First-principles data

Crystal; Case; Theory; Remark; Ground-state IAO charge of O [e]
Al2O3/Ga-terminated GaAs(001); "O atom (bonded to 4 Al at 1.88 to 2.19 Å; 3.4 Å into the amorphous Al2O3 from the interface) in a stack"; HSE; one small model of the interface; -0.89